Relaxed structures from a DFT study of the reaction O-H* + O-Ti(OiPr)3* → (O)2Ti(OiPr)2* + iPrOH (later ligand exchange; following O-H* + Ti(OiPr)4 → O-Ti(OiPr)3* + iPrOH; the grafted Ti is bonded to two O and one OH of the surface) on amorphous Ta2O5 with 4.7 OH per nm²

They can include metastable forms and reference structures, such as a clean host or a free molecule. Learned potentials proposed many of the starting structures, and made any amorphous part.

A slab (C9H32O69Ta24Ti), relaxed in r2SCAN+rVV10 with the first 49 atoms held:
135
Lattice="11.1278 0 0 -0.443 11.4116 0 0 0 27.5" pbc="T T F"
H 3.724 9.519 6
H 2.882 7.387 6.176
O 2.842 9.295 6.318
O 2.924 6.495 6.567
H 0.595 9.244 6.573
H 1.854 0.684 7.546
O 0.745 9.534 7.479
H 6.773 5.905 7.679
O 9.882 7.999 7.74
O 7.698 6.181 7.752
O 4.599 10.291 7.785
O 2.536 0.328 8.125
O 4.84 5.154 8.054
Ta 2.679 9.712 8.248
Ta 3.183 6.081 8.387
O 7.596 0.341 8.471
O 9.711 10.951 8.577
H 5.228 4.593 8.747
O 1.61 5.16 8.701
O 10.525 2.332 8.774
O 10.202 5.142 8.752
Ta 9.133 6.652 8.841
O 3.209 7.957 8.753
Ta 5.841 0.005 9.033
O 1.934 2.64 8.963
Ta 10.502 9.309 9.037
O 4.866 1.625 9.154
Ta 9.224 1.087 9.33
Ta 0.371 3.85 9.551
O 7.918 2.576 9.663
O 1.227 9.525 9.707
Ta 3.028 1.444 9.814
O 8.508 8.423 9.819
O 3.427 10.754 9.916
O -0.254 7.551 10.129
O 3.652 5.793 10.381
O 8.093 5.995 10.474
O 5.946 4.169 10.618
O 5.814 10.594 10.649
Ta 7.89 4.029 10.814
O 9.86 3.814 10.904
O 9.649 0.663 11.041
O 5.704 8.032 10.97
O 10.435 9.963 11.014
O 1.763 1.004 11.234
O 3.557 2.826 11.165
O 1.224 3.877 11.188
Ta 7.494 7.897 11.373
O 2.809 8.551 11.393
Ta 4.329 4.62 11.556
Ta 0.795 8.419 11.561
Ta 4.37 9.517 11.571
Ta -0.23 11.406 12.229
O -0.047 2.038 12.543
O 1.268 6.781 12.456
O 7.706 9.388 12.467
O 3.768 11.143 12.533
O 7.999 3.51 12.591
Ta 1.944 2.717 12.707
O 10.223 8.064 12.717
O 0.986 9.989 12.719
O 5.351 5.586 12.86
Ta 10.022 3.573 13.009
O 2.926 4.579 12.966
O 9.98 5.41 12.981
O 7.707 6.802 12.978
O 4.871 8.956 13.332
O 3.577 2.236 13.647
O 9.661 11.129 13.689
O 1.591 0.878 13.783
O 0.794 3.907 13.855
Ta 3.435 0.357 14.08
Ta 1.752 5.816 14.06
Ta 9.65 6.985 14.085
Ta 8.166 10.152 14.183
O 6.609 11.205 14.214
Ta 6.514 5.936 14.301
O 3.09 7.102 14.35
O 9.389 3.132 14.774
O 0.144 6.626 14.937
O 8.66 8.453 14.918
Ta 4.043 8.613 15.031
O 2.789 9.984 14.956
O 6.231 4.204 15.104
O 8.3 5.615 15.112
O 5.782 7.228 15.349
O 4.718 0.69 15.499
Ta 7.883 3.638 15.814
O 2.343 5.206 15.854
Ta 6.44 0.152 16.09
O 7.277 1.89 16.15
O 5.337 9.583 16.155
O 7.917 10.614 16.179
H 1.857 4.516 16.314
H 3.366 6.803 16.736
H 7.892 9.82 16.77
O 3.748 7.694 16.853
H 4.397 4.212 17.118
Ti 5.791 7.959 17.455
O 8.175 4.217 17.576
O 7.543 8.452 17.633
H 9.363 6.521 17.8
H 9.494 8.986 17.836
H 7.639 4.974 17.887
O 6.329 0.032 17.983
O 5.921 6.196 17.995
H 2.908 9.929 17.958
H 5.644 3.466 18.144
C 4.744 4.086 18.143
C 8.725 8.479 18.436
H 5.707 10.629 18.485
H 3.976 3.55 18.706
C 9.192 7.07 18.726
C 5.013 5.431 18.796
H 4.065 5.985 18.86
O 5.148 8.835 18.919
C 3.066 10.065 19.028
H 3.56 11.026 19.191
H 8.448 6.539 19.326
H 10.129 7.095 19.286
H 3.357 7.986 19.444
H 8.11 10.294 19.435
H 2.092 10.091 19.52
C 3.896 8.928 19.601
C 8.451 9.289 19.691
H 6.525 4.715 20.155
C 5.599 5.295 20.191
H 7.677 8.803 20.289
H 9.36 9.371 20.29
H 5.818 6.278 20.61
H 4.901 4.779 20.852
C 4.183 9.115 21.08
H 4.732 10.045 21.24
H 4.78 8.29 21.469
H 3.249 9.163 21.644

A slab (C6H24O68Ta24Ti), relaxed in r2SCAN+rVV10 with the first 49 atoms held:
123
Lattice="11.1278 0 0 -0.443 11.4116 0 0 0 27.5" pbc="T T F"
H 3.724 9.519 6
H 2.882 7.387 6.176
O 2.842 9.295 6.318
O 2.924 6.495 6.567
H 0.595 9.244 6.573
H 1.854 0.684 7.546
O 0.745 9.534 7.479
H 6.773 5.905 7.679
O 9.882 7.999 7.74
O 7.698 6.181 7.752
O 4.599 10.291 7.785
O 2.536 0.328 8.125
O 4.84 5.154 8.054
Ta 2.679 9.712 8.248
Ta 3.183 6.081 8.387
O 7.596 0.341 8.471
O 9.711 10.951 8.577
H 5.228 4.593 8.747
O 1.61 5.16 8.701
O 10.525 2.332 8.774
O 10.202 5.142 8.752
Ta 9.133 6.652 8.841
O 3.209 7.957 8.753
Ta 5.841 0.005 9.033
O 1.934 2.64 8.963
Ta 10.502 9.309 9.037
O 4.866 1.625 9.154
Ta 9.224 1.087 9.33
Ta 0.371 3.85 9.551
O 7.918 2.576 9.663
O 1.227 9.525 9.707
Ta 3.028 1.444 9.814
O 8.508 8.423 9.819
O 3.427 10.754 9.916
O -0.254 7.551 10.129
O 3.652 5.793 10.381
O 8.093 5.995 10.474
O 5.946 4.169 10.618
O 5.814 10.594 10.649
Ta 7.89 4.029 10.814
O 9.86 3.814 10.904
O 9.649 0.663 11.041
O 5.704 8.032 10.97
O 10.435 9.963 11.014
O 1.763 1.004 11.234
O 3.557 2.826 11.165
O 1.224 3.877 11.188
Ta 7.494 7.897 11.373
O 2.809 8.551 11.393
Ta 0.81 8.485 11.527
Ta 4.336 4.609 11.552
Ta 4.382 9.508 11.611
Ta 0.214 0.034 12.211
O 1.312 6.778 12.408
O -0.072 2.054 12.543
O 7.726 9.407 12.461
O 3.755 11.186 12.49
O 7.992 3.53 12.601
Ta 1.936 2.719 12.713
O 10.296 8.072 12.745
O 1.021 10.031 12.685
O 5.39 5.49 12.888
Ta 9.993 3.574 13.049
O 2.931 4.596 12.975
O 10.03 5.42 12.964
O 7.724 6.827 12.982
O 4.797 8.976 13.349
O 3.524 2.235 13.646
O 9.717 11.095 13.7
O 1.548 0.877 13.765
O 0.81 3.913 13.877
Ta 1.679 5.834 13.929
Ta 3.384 0.3 14.042
Ta 9.645 6.978 14.081
O 6.711 11.33 14.136
Ta 8.213 10.146 14.158
Ta 6.489 5.93 14.358
O 2.987 6.993 14.599
O 9.437 3.142 14.796
O 0.148 6.577 14.944
O 8.694 8.48 14.94
O 2.819 9.986 14.922
O 8.346 5.662 15.088
O 5.673 7.278 15.244
Ta 4.044 8.525 15.186
O 4.73 0.774 15.378
O 6.213 4.421 15.44
Ta 6.466 0.308 15.894
Ta 7.999 3.755 15.964
O 2.202 4.89 15.961
O 5.326 9.794 16.089
O 7.946 10.712 16.135
O 7.23 1.978 16.23
H 1.497 4.382 16.38
H 2.538 5.53 16.603
H 8.096 10.065 16.833
O 3.646 8.235 17.026
H 7.409 7.883 17.176
H 3.101 1.028 17.343
H 1.789 10.097 17.414
O 8.53 4.165 17.561
H 1.354 0.985 17.66
H 5.494 6.259 17.715
O 5.767 11.32 17.882
Ti 4.652 9.52 17.952
C 2.337 0.729 18.064
H 8.45 6.919 18.225
C 7.753 7.76 18.208
C 1.972 10.649 18.346
H 8.284 8.659 18.533
H 6.282 0.567 18.578
C 5.845 6.205 18.748
H 6.528 5.357 18.835
O 3.282 10.316 18.806
H 2.492 1.298 18.984
C 6.569 7.486 19.12
O 5.661 8.588 19.082
H -0.047 10.422 19.061
H 4.987 6.048 19.403
C 0.97 10.201 19.393
H 1.056 9.128 19.566
H 6.914 7.422 20.159
H 1.15 10.722 20.335

A slab (C6H24O68Ta24Ti), relaxed in r2SCAN+rVV10 with the first 49 atoms held:
123
Lattice="11.1278 0 0 -0.443 11.4116 0 0 0 27.5" pbc="T T F"
H 3.724 9.519 6
H 2.882 7.387 6.176
O 2.842 9.295 6.318
O 2.924 6.495 6.567
H 0.595 9.244 6.573
H 1.854 0.684 7.546
O 0.745 9.534 7.479
H 6.773 5.905 7.679
O 9.882 7.999 7.74
O 7.698 6.181 7.752
O 4.599 10.291 7.785
O 2.536 0.328 8.125
O 4.84 5.154 8.054
Ta 2.679 9.712 8.248
Ta 3.183 6.081 8.387
O 7.596 0.341 8.471
O 9.711 10.951 8.577
H 5.228 4.593 8.747
O 1.61 5.16 8.701
O 10.525 2.332 8.774
O 10.202 5.142 8.752
Ta 9.133 6.652 8.841
O 3.209 7.957 8.753
Ta 5.841 0.005 9.033
O 1.934 2.64 8.963
Ta 10.502 9.309 9.037
O 4.866 1.625 9.154
Ta 9.224 1.087 9.33
Ta 0.371 3.85 9.551
O 7.918 2.576 9.663
O 1.227 9.525 9.707
Ta 3.028 1.444 9.814
O 8.508 8.423 9.819
O 3.427 10.754 9.916
O -0.254 7.551 10.129
O 3.652 5.793 10.381
O 8.093 5.995 10.474
O 5.946 4.169 10.618
O 5.814 10.594 10.649
Ta 7.89 4.029 10.814
O 9.86 3.814 10.904
O 9.649 0.663 11.041
O 5.704 8.032 10.97
O 10.435 9.963 11.014
O 1.763 1.004 11.234
O 3.557 2.826 11.165
O 1.224 3.877 11.188
Ta 7.494 7.897 11.373
O 2.809 8.551 11.393
Ta 0.811 8.486 11.527
Ta 4.336 4.609 11.552
Ta 4.384 9.506 11.613
Ta 0.213 0.035 12.21
O 1.314 6.779 12.411
O -0.071 2.054 12.543
O 7.725 9.409 12.46
O 3.757 11.187 12.485
O 7.992 3.531 12.601
Ta 1.937 2.721 12.714
O 10.297 8.073 12.744
O 1.022 10.033 12.684
O 5.39 5.49 12.887
Ta 9.995 3.576 13.046
O 2.932 4.596 12.977
O 10.029 5.421 12.962
O 7.723 6.828 12.982
O 4.796 8.977 13.352
O 3.526 2.234 13.643
O 9.716 11.097 13.7
O 1.548 0.879 13.765
O 0.809 3.915 13.877
Ta 1.681 5.836 13.931
Ta 3.384 0.299 14.036
Ta 9.645 6.978 14.079
O 6.71 11.336 14.135
Ta 8.212 10.149 14.157
Ta 6.489 5.93 14.358
O 2.986 6.996 14.604
O 9.435 3.137 14.79
O 0.147 6.577 14.945
O 8.693 8.482 14.936
O 2.816 9.986 14.919
O 8.347 5.66 15.086
O 5.671 7.276 15.243
Ta 4.042 8.53 15.196
O 4.722 0.773 15.378
O 6.213 4.419 15.439
Ta 6.461 0.305 15.89
Ta 8 3.749 15.959
O 2.192 4.91 15.98
O 5.329 9.796 16.089
O 7.941 10.709 16.135
O 7.227 1.975 16.233
H 1.467 4.441 16.41
H 2.529 5.573 16.598
H 8.091 10.055 16.828
O 3.654 8.238 17.036
H 7.484 7.768 17.102
H 2.669 11.045 17.245
O 8.54 4.156 17.554
H 5.515 6.197 17.673
H 0.304 10.787 17.897
O 5.751 11.321 17.881
H 1.172 9.246 18.039
Ti 4.705 9.486 17.977
H 8.499 6.758 18.136
C 7.835 7.625 18.127
C 2.408 10.988 18.317
H 2.044 1.575 18.371
H 8.405 8.504 18.445
C 1.085 10.255 18.444
H 6.325 0.537 18.596
H 3.772 1.485 18.745
C 5.879 6.14 18.702
H 6.534 5.272 18.789
C 2.811 0.985 18.879
O 5.784 8.529 18.999
O 3.418 10.24 18.999
C 6.653 7.397 19.051
H 5.025 6.02 19.371
H 0.8 10.19 19.496
H 2.576 0.955 19.944
H 6.999 7.338 20.089

A slab (C6H24O68Ta24Ti), relaxed in r2SCAN+rVV10 with the first 49 atoms held:
123
Lattice="11.1278 0 0 -0.443 11.4116 0 0 0 27.5" pbc="T T F"
H 3.724 9.519 6
H 2.882 7.387 6.176
O 2.842 9.295 6.318
O 2.924 6.495 6.567
H 0.595 9.244 6.573
H 1.854 0.684 7.546
O 0.745 9.534 7.479
H 6.773 5.905 7.679
O 9.882 7.999 7.74
O 7.698 6.181 7.752
O 4.599 10.291 7.785
O 2.536 0.328 8.125
O 4.84 5.154 8.054
Ta 2.679 9.712 8.248
Ta 3.183 6.081 8.387
O 7.596 0.341 8.471
O 9.711 10.951 8.577
H 5.228 4.593 8.747
O 1.61 5.16 8.701
O 10.525 2.332 8.774
O 10.202 5.142 8.752
Ta 9.133 6.652 8.841
O 3.209 7.957 8.753
Ta 5.841 0.005 9.033
O 1.934 2.64 8.963
Ta 10.502 9.309 9.037
O 4.866 1.625 9.154
Ta 9.224 1.087 9.33
Ta 0.371 3.85 9.551
O 7.918 2.576 9.663
O 1.227 9.525 9.707
Ta 3.028 1.444 9.814
O 8.508 8.423 9.819
O 3.427 10.754 9.916
O -0.254 7.551 10.129
O 3.652 5.793 10.381
O 8.093 5.995 10.474
O 5.946 4.169 10.618
O 5.814 10.594 10.649
Ta 7.89 4.029 10.814
O 9.86 3.814 10.904
O 9.649 0.663 11.041
O 5.704 8.032 10.97
O 10.435 9.963 11.014
O 1.763 1.004 11.234
O 3.557 2.826 11.165
O 1.224 3.877 11.188
Ta 7.494 7.897 11.373
O 2.809 8.551 11.393
Ta 0.81 8.485 11.526
Ta 4.336 4.609 11.552
Ta 4.383 9.506 11.612
Ta 0.213 0.034 12.21
O 1.313 6.777 12.406
O -0.071 2.054 12.544
O 7.724 9.41 12.459
O 3.757 11.183 12.492
O 7.991 3.529 12.601
Ta 1.937 2.72 12.714
O 10.296 8.069 12.74
O 1.02 10.031 12.686
O 5.39 5.491 12.888
O 2.931 4.593 12.976
O 10.028 5.418 12.964
O 7.724 6.828 12.982
Ta 9.992 3.573 13.05
O 4.797 8.972 13.349
O 3.526 2.231 13.644
O 9.711 11.1 13.697
O 1.546 0.876 13.766
O 0.808 3.913 13.878
Ta 1.679 5.834 13.928
Ta 3.381 0.297 14.042
Ta 9.644 6.977 14.077
O 6.698 11.331 14.139
Ta 8.207 10.152 14.157
Ta 6.489 5.931 14.359
O 2.987 6.992 14.595
O 9.431 3.139 14.795
O 0.148 6.579 14.943
O 8.696 8.486 14.928
O 2.817 9.982 14.923
O 8.345 5.659 15.087
O 5.677 7.277 15.245
Ta 4.045 8.525 15.187
O 4.713 0.77 15.393
O 6.208 4.42 15.44
Ta 6.455 0.303 15.896
Ta 7.99 3.748 15.963
O 2.196 4.91 15.971
O 5.33 9.788 16.082
O 7.946 10.723 16.132
O 7.219 1.975 16.234
H 1.479 4.43 16.401
H 2.528 5.575 16.589
H 8.12 10.102 16.847
O 3.66 8.22 17.029
H 7.773 8.009 17.086
H 1.548 10.26 17.167
O 8.514 4.162 17.562
H 3.332 0.985 17.671
H 8.501 6.648 17.938
O 5.762 11.297 17.883
H 5.996 6.601 17.994
Ti 4.714 9.459 17.963
C 7.913 7.559 18.07
C 1.236 10.232 18.214
H 0.279 10.75 18.305
H 1.099 9.188 18.498
H 6.272 0.531 18.59
C 2.975 0.93 18.703
C 6.571 7.225 18.691
H 8.465 8.245 18.72
H 2.054 1.512 18.783
O 5.832 8.436 18.893
O 3.489 10.163 19.07
C 2.276 10.897 19.101
H 3.723 1.386 19.354
H 7.244 5.574 19.875
C 6.705 6.512 20.021
H 1.931 10.869 20.143
H 5.724 6.297 20.445
H 7.26 7.133 20.726

A slab (C6H24O68Ta24Ti), relaxed in r2SCAN+rVV10 with the first 49 atoms held:
123
Lattice="11.1278 0 0 -0.443 11.4116 0 0 0 27.5" pbc="T T F"
H 3.724 9.519 6
H 2.882 7.387 6.176
O 2.842 9.295 6.318
O 2.924 6.495 6.567
H 0.595 9.244 6.573
H 1.854 0.684 7.546
O 0.745 9.534 7.479
H 6.773 5.905 7.679
O 9.882 7.999 7.74
O 7.698 6.181 7.752
O 4.599 10.292 7.785
O 2.536 0.328 8.125
O 4.84 5.154 8.054
Ta 2.679 9.712 8.248
Ta 3.183 6.081 8.387
O 7.596 0.341 8.471
O 9.711 10.951 8.577
H 5.228 4.592 8.747
O 1.61 5.16 8.701
O 10.525 2.332 8.774
O 10.202 5.142 8.752
Ta 9.133 6.652 8.841
O 3.209 7.957 8.753
Ta 5.841 0.005 9.033
O 1.934 2.64 8.963
Ta 10.502 9.309 9.037
O 4.866 1.625 9.154
Ta 9.224 1.087 9.33
Ta 0.372 3.85 9.551
O 7.918 2.576 9.663
O 1.227 9.526 9.707
Ta 3.028 1.444 9.814
O 8.508 8.423 9.819
O 3.427 10.754 9.916
O -0.254 7.551 10.128
O 3.652 5.792 10.381
O 8.093 5.994 10.474
O 5.946 4.169 10.618
O 5.814 10.594 10.649
Ta 7.89 4.029 10.814
O 9.86 3.814 10.904
O 9.649 0.663 11.041
O 5.704 8.032 10.97
O 10.435 9.963 11.014
O 1.763 1.004 11.234
O 3.557 2.826 11.165
O 1.224 3.877 11.188
Ta 7.494 7.897 11.373
O 2.809 8.551 11.393
Ta 4.319 4.611 11.557
Ta 0.796 8.403 11.575
Ta 4.361 9.526 11.56
Ta -0.214 11.398 12.222
O -0.042 2.021 12.548
O 1.293 6.804 12.507
O 7.703 9.385 12.489
O 3.794 11.166 12.519
O 8 3.519 12.586
Ta 1.947 2.721 12.712
O 10.222 8.077 12.734
O 1.001 9.985 12.713
O 5.371 5.513 12.881
Ta 10.038 3.58 12.973
O 2.909 4.619 12.96
O 9.972 5.42 12.99
O 7.703 6.808 12.995
O 4.845 8.958 13.323
O 3.578 2.28 13.644
O 9.698 11.098 13.697
O 1.627 0.877 13.782
O 0.773 3.902 13.836
Ta 3.477 0.375 14.077
Ta 1.745 5.805 14.133
Ta 9.642 6.992 14.1
Ta 8.192 10.152 14.192
O 6.709 11.297 14.242
Ta 6.509 5.908 14.318
O 2.971 7.15 14.62
O 9.382 3.113 14.729
O 2.895 10.036 14.945
O 0.122 6.607 14.971
O 8.665 8.464 14.976
Ta 4.133 8.591 15.059
O 6.298 4.235 15.241
O 8.339 5.65 15.16
O 5.667 7.19 15.256
O 4.788 0.811 15.461
O 2.273 4.968 15.81
Ta 8.012 3.689 15.872
Ta 6.486 0.284 16.094
H 1.966 4.1 16.079
O 5.38 9.732 16.087
O 7.988 10.714 16.203
O 7.367 1.988 16.332
H 8.203 10.088 16.901
O 3.776 8.235 17.073
H 3.113 7.641 17.434
H 1.496 9.824 17.466
H 3.179 0.626 17.621
O 8.628 4.226 17.575
H 8.202 7.362 17.55
H 8.849 5.144 17.764
H 5.942 6.173 17.758
O 5.728 11.323 17.912
Ti 4.951 9.603 18.05
C 1.283 9.883 18.536
C 8.257 7.461 18.64
C 2.955 0.668 18.691
H 0.316 10.374 18.667
H 2.029 1.23 18.829
C 6.074 6.194 18.843
O 6.171 8.589 18.837
H 8.754 8.403 18.879
H 1.212 8.871 18.94
H 8.871 6.66 19.062
H 3.769 1.199 19.184
H 6.594 5.286 19.155
C 6.861 7.428 19.246
O 3.606 9.99 19.171
H 5.087 6.204 19.306
C 2.367 10.675 19.252
H 6.943 7.473 20.339
H 2.122 10.735 20.321

A slab (C6H24O68Ta24Ti), relaxed in r2SCAN+rVV10 with the first 49 atoms held:
123
Lattice="11.1278 0 0 -0.443 11.4116 0 0 0 27.5" pbc="T T F"
H 3.724 9.519 6
H 2.882 7.387 6.176
O 2.842 9.295 6.318
O 2.924 6.495 6.567
H 0.595 9.244 6.573
H 1.854 0.684 7.546
O 0.745 9.534 7.479
H 6.773 5.905 7.679
O 9.882 7.999 7.74
O 7.698 6.181 7.752
O 4.599 10.291 7.785
O 2.536 0.328 8.125
O 4.84 5.154 8.054
Ta 2.679 9.712 8.248
Ta 3.183 6.081 8.387
O 7.596 0.341 8.471
O 9.711 10.951 8.577
H 5.228 4.593 8.747
O 1.61 5.16 8.701
O 10.525 2.332 8.774
O 10.202 5.142 8.752
Ta 9.133 6.652 8.841
O 3.209 7.957 8.753
Ta 5.841 0.005 9.033
O 1.934 2.64 8.963
Ta 10.502 9.309 9.037
O 4.866 1.625 9.154
Ta 9.224 1.087 9.33
Ta 0.371 3.85 9.551
O 7.918 2.576 9.663
O 1.227 9.525 9.707
Ta 3.028 1.444 9.814
O 8.508 8.423 9.819
O 3.427 10.754 9.916
O -0.254 7.551 10.129
O 3.652 5.793 10.381
O 8.093 5.995 10.474
O 5.946 4.169 10.618
O 5.814 10.594 10.649
Ta 7.89 4.029 10.814
O 9.86 3.814 10.904
O 9.649 0.663 11.041
O 5.704 8.032 10.97
O 10.435 9.963 11.014
O 1.763 1.004 11.234
O 3.557 2.826 11.165
O 1.224 3.877 11.188
Ta 7.494 7.897 11.373
O 2.809 8.551 11.393
Ta 4.364 9.529 11.546
Ta 4.332 4.618 11.56
Ta 0.785 8.427 11.556
Ta 0.208 0 12.234
O 1.244 6.766 12.431
O 7.704 9.406 12.462
O 3.775 11.144 12.529
O -0.044 2.041 12.552
O 7.99 3.499 12.593
Ta 1.944 2.723 12.699
O 10.203 8.058 12.699
O 0.975 9.985 12.72
O 5.367 5.515 12.902
Ta 9.99 3.552 13.043
O 2.917 4.584 12.952
O 9.99 5.394 12.98
O 7.68 6.811 12.98
O 4.897 8.98 13.319
O 3.592 2.247 13.63
O 9.658 11.118 13.691
O 1.606 0.881 13.781
O 0.814 3.906 13.873
Ta 1.678 5.789 14.021
Ta 3.454 0.381 14.078
Ta 9.614 6.974 14.065
O 3.032 7.14 14.236
Ta 8.16 10.137 14.18
O 6.605 11.188 14.263
Ta 6.476 5.918 14.374
O 9.445 3.125 14.789
O 0.118 6.615 14.922
O 8.648 8.457 14.929
Ta 3.971 8.583 14.918
O 2.761 9.984 14.919
O 8.317 5.634 15.075
O 6.192 4.38 15.397
O 5.701 7.258 15.361
O 4.71 0.694 15.513
O 2.41 5.342 15.826
Ta 7.984 3.717 15.931
Ta 6.464 0.255 16.108
O 7.241 1.933 16.146
O 5.262 9.602 16.18
O 7.918 10.635 16.201
H 1.972 4.669 16.357
H 3.275 6.719 16.607
O 3.672 7.609 16.797
H 8.127 9.985 16.882
H 9.513 6.58 17.255
Ti 5.517 8.17 17.318
O 8.474 4.133 17.538
H 9.839 8.296 17.603
O 7.213 7.842 17.743
H 2.814 10.104 17.863
O 6.331 0.055 17.996
C 9.541 7.337 18.036
H 5.642 10.688 18.513
C 8.19 7.444 18.713
H 10.295 7.038 18.766
O 4.909 8.813 18.892
C 2.932 10.211 18.942
H 7.898 6.45 19.069
H 3.486 11.13 19.144
H 3.048 8.108 19.328
H 1.94 10.305 19.387
C 3.642 9.006 19.533
H 8.486 9.431 19.498
C 8.168 8.447 19.852
H 7.165 8.537 20.269
H 8.848 8.132 20.645
C 3.888 9.138 21.023
H 4.503 10.018 21.227
H 4.402 8.258 21.41
H 2.942 9.251 21.555
